DFT results

diplatinum silicide in I4/mmm, tetragonal (slab: large) was studied in RPBE (remark: +0.19 eV on another face), where its adsorption energy of O by RPBE equals 0.77 eV.
Within RPBE, a GaZr6N4(130) slab in Cmcm, orthorhombic is found to have an adsorption energy of O by RPBE of -2.52 eV.